Calculated properties

## dissociation of adsorbed Al(N(CH3)2)F into adsorbed AlF and N(CH3)2 on Al-terminated Ni2Al3(10-11)
optB88-vdW//rev-vdW-DF2 results
remark: this method puts whole depositions too far uphill
surface reaction energy ΔE, each adsorbate in its own cell: -0.19 eV

## uncoated ZrN(100) substrate, ordered monolayer of the thiol C10H5F17S (R-SH → RS* + ½ H2, R = 1H,1H,2H,2H-perfluorodecyl), 2.73 molecules per nm², 2 per cell
rev-vdW-DF2 results
number of gauche defects in the tails: 1 per cell
mean number of surface anchoring bonds: 2.5 per molecule
average distance from the adsorbate's S to the surface Zr atoms it is bonded to: 2.77 angstrom
adsorbate–substrate bond distance r(F–Zr): 2.43 angstrom

## thermal, non-plasma ALD of copper films on Cu(111) from Cu(dmap)2 and O2 in sequence, doses: 10 Pa for 2 s then 100 Pa for 10 s, with 5 s purges, dmap: 1-dimethylamino-2-propoxide
a mean-field microkinetic model on rev-vdW-DF2 (worse than guessing on published processes) results
remark: this model missed its lab check; deposition by the precursor itself is probably false at low temperatures; the growth of metal is probably false, as such processes give oxides; the precursor already loosens a ligand as it lands; the model has no sink for the precursor's carbon, so any that stays limits growth; saturation is unsure, as dense layers rebuild the surface; unlimited, CVD-like growth from an endless supply of gas
net growth per cycle of copper at a deposition temperature of 200 °C: 13000 atoms/nm²
net growth per cycle of copper at a deposition temperature of 300 °C: 130000 atoms/nm²
net growth per cycle of copper at a deposition temperature of 400 °C: 120000 atoms/nm²

## HfZrO4 [Pc], complex formed by a fluorine-for-oxygen substitution and an aluminum-for-zirconium substitution (F_O–Al_Zr), polar orthorhombic phase, Hf and Zr in alternate (001) planes, charge -1, spin 1/2, on the O site with 1 Hf and 2 Zr at a mean 2.11 Å, about C1 symmetry, nucleus: Zr with 6 O at 2.08 to 2.44 Å and 1 F at 2.47 Å, with the most spin
HSE06 hybrid DFT results
spin density integrated over the atom's Voronoi cell: 0.460 electrons
s-projected spin magnetization within the atom's PAW sphere: 0.042 electrons
atomic p spin population ρ_p (PAW sphere): -0.001 electrons
integrated d spin density inside the atomic PAW sphere: 0.339 electrons
N_f↑ − N_f↓ in the atom's PAW sphere: 0.001 electrons

## NH3* → NH2* + H* on Ir(211) precovered with 9.1 NH/nm², 1.09 nm² cell
RPBE//rev-vdW-DF2 results
remark: the layer rearranges into a higher form than its reference, and a lower one may exist
E_a,rev (from separately adsorbed products): 0.84 eV

## amorphous MgSiO3, reaction Mg-O + NH3 → Mg-NH2 + H-O of one molecule with one Mg-O bond, at one 2.09 Å bond picked as typical, with the attacked Mg bonded to 5 O, and the leaving O to 1 Si and 3 Mg at angles of 91°, 95° and 104° to the bond
rev-vdW-DF2 on r²SCAN+rVV10 geometries results
remark: barely checked against measurements; a learned potential made the glass; other bonds change too; probably about 0.2 eV too low, to judge by coupled cluster on molecules; the search is unsure in glasses with a metal; a higher saddle may lie on the way
transition-state energy relative to the gas-phase molecule and pristine glass: 2.53 eV

## Mg substituting for one Ti atom at a depth of 1.1 Å in Si/Ti-terminated Ti5Si3(0001)
r²SCAN+rVV10 on rescaled rev-vdW-DF2 geometries results
remark: the same calculation in rev-vdW-DF2 missed its lab check on pure metals; the slab may have a lower magnetic state
E_sub (Mg replacing Ti, solid Mg and Ti as references): 1.66 eV
segregation energy relative to the equivalent site 3.8 Å below the surface (negative if this site is favored): -0.02 eV

## bare (111)-oriented Rh, band of the symmetric Ti-Cl stretch of Cl bonded to Rh and Ti (mixed with the Rh-Cl stretch of Cl bonded to Rh and Ti; one mode per cell) at the reacting site after the step TiCl4 → TiCl3* + Cl*, 1.0 nm² cell
rev-vdW-DF2 results
remark: not checked against measurements; the product may have lower forms
per-cell infrared absorption intensity for light polarized normal to the surface: 13 km/mol